First-principles data

gas-phase dissociation MoCl2(OMe)⁻ → MoCl2 + OCH3⁻ by ωB97M-V//ωB97X-D3(BJ) (remark: not checked against measurements) => 0 K dissociation energy 4.05 eV
gas-phase dissociation Rh(C5Me5)(C2H4)⁻ → Rh(C2H4)⁻ + C5Me5 by ωB97M-V//ωB97X-D3(BJ) (remark: not checked against measurements; spin-contaminated) => 0 K dissociation energy 3.62 eV
unimolecular decomposition TeOF⁻ → F + TeO⁻ in vacuum by ωB97M-V//ωB97X-D3(BJ) (remark: not checked against measurements) => 0 K dissociation energy 3.93 eV
the gas-phase dissociation MoO2Cl(NMe2)⁺ → MoO2(NMe2) + Cl⁺ by ωB97M-V//ωB97X-D3(BJ) (remark: not checked against measurements) => 0 K dissociation energy 8.16 eV
ZrF(OH)₂⁻(g) → ZrF(OH)(g) + OH⁻(g) by ωB97M-V//ωB97X-D3(BJ) (remark: not checked against measurements; a ground state's spin is unsure) => 0 K dissociation energy 4.51 eV
gas-phase dissociation GaBr3(NCMe)⁻ (in loosely held pieces) → GaBr3⁻ + MeCN, NCMe: acetonitrile by ωB97M-V//ωB97X-D3(BJ) (remark: not checked against measurements) => 0 K dissociation energy 0.49 eV
gas-phase dissociation WCp2H⁻ → WCp2⁻ + H by ωB97M-V//ωB97X-D3(BJ) (remark: not checked against measurements) => 0 K dissociation energy 3.14 eV
loss of F⁻ from gaseous CuHF⁻ to give CuH by ωB97M-V//ωB97X-D3(BJ) (remark: not checked against measurements) => 0 K dissociation energy 2.97 eV
the gas-phase dissociation Ni(CO)2(CNMe)⁻ → Ni(CO)2 + CNMe⁻ (as loosely held pieces), CNMe: methyl isocyanide by ωB97M-V//ωB97X-D3(BJ) (remark: not checked against measurements) => 0 K dissociation energy 2.06 eV
loss of H⁻ from gaseous AlH₂Br⁻ to give AlHBr by ωB97M-V//ωB97X-D3(BJ) (remark: not checked against measurements) => 0 K dissociation energy 3.42 eV
unimolecular decomposition of the free SiH₂(NSi₂H₆) cation to H + SiH(NSi₂H₆)⁺ by ωB97M-V//ωB97X-D3(BJ) (remark: not checked against measurements) => 0 K dissociation energy 3.86 eV
gas-phase fragmentation pathway [PCl]⁻ → [Cl]⁻ + P by ωB97M-V//ωB97X-D3(BJ) (remark: not checked against measurements) => 0 K dissociation energy 1.03 eV
gas-phase dissociation Ru(allyl)Br(CO)2⁺ → Ru(allyl)(CO)2⁺ + Br by ωB97M-V//ωB97X-D3(BJ) (remark: not checked against measurements) => 0 K dissociation energy 1.68 eV
neutral loss of RhHF from rearranged gaseous RhH₂F⁺ yielding H⁺ by ωB97M-V//ωB97X-D3(BJ) (remark: not checked against measurements; a ground state's spin is unsure) => 0 K dissociation energy 6.84 eV
unimolecular decomposition of the free AlHF cation to H + AlF⁺ by ωB97M-V//ωB97X-D3(BJ) (remark: not checked against measurements) => 0 K dissociation energy 3.35 eV
gas-phase dissociation WO(NMe2)⁻ → WO⁻ + NMe2 by ωB97M-V//ωB97X-D3(BJ) (remark: not checked against measurements; a ground state's spin is unsure) => 0 K dissociation energy 3.68 eV
loss of NCO⁺ from gaseous SiF(NCO)⁺ to leave neutral SiF by ωB97M-V//ωB97X-D3(BJ) (remark: not checked against measurements) => 0 K dissociation energy 6.82 eV
gas-phase dissociation Si(SiMe3)F3⁻ → Si(SiMe3)F2⁻ + F by ωB97M-V//ωB97X-D3(BJ) (remark: not checked against measurements; the ion is at best metastable; a dipole-bound anion wouldn't show in this basis) => 0 K dissociation energy 4.72 eV
gas-phase dissociation Mg(NEt2)(OH)⁻ → Mg(OH)⁻ + NEt2 by ωB97M-V//ωB97X-D3(BJ) (remark: not checked against measurements) => 0 K dissociation energy 1.98 eV
gas-phase dissociation MoOCl(OMe)⁻ → MoOCl + OCH3⁻ by ωB97M-V//ωB97X-D3(BJ) (remark: not checked against measurements) => 0 K dissociation energy 4.19 eV
unimolecular decomposition FeOCl⁻ → Cl + FeO⁻ in vacuum by ωB97M-V//ωB97X-D3(BJ) (remark: not checked against measurements; spin-contaminated) => 0 K dissociation energy 5.12 eV
gas-phase dissociation Rh(Me-amd)(C2H4)2⁻ → Rh(C2H4)2 + Me-amd⁻, Me-amd: N,N'-dimethylacetamidinato by ωB97M-V//ωB97X-D3(BJ) (remark: not checked against measurements) => 0 K dissociation energy 1.64 eV
Ni(OH)₂⁻(g) → Ni(OH)(g) + OH⁻(g) by ωB97M-V//ωB97X-D3(BJ) (remark: not checked against measurements) => 0 K dissociation energy 3.94 eV
loss of Cl⁻ from gaseous TaCl₂(OH)⁻ to give TaCl(OH) by ωB97M-V//ωB97X-D3(BJ) (remark: not checked against measurements; a ground state's spin is unsure) => 0 K dissociation energy 2.36 eV